Crystal, Symmetry, Case, Theory, Remark, Result
alpha-Al2O3, R-3c, "F–La defect pair (F_O–La_Al), ground-state configuration in each charge state", HSE06, it may have changed its form; not checked against measurements, "formation energy at -2% (001) biaxial strain relative to the unstrained crystal, charge state -1, Fermi level at the valence band maximum 1328 meV"
HfZrO4, Pc, "F on O's site next to Sc on Hf's site, an ordered alloy, in its lowest form at each charge", HSE06, it may have changed its form; not checked against measurements, "formation energy at -2% (001) biaxial strain relative to the unstrained crystal, charge state -2, Fermi level at the valence band maximum -97 meV"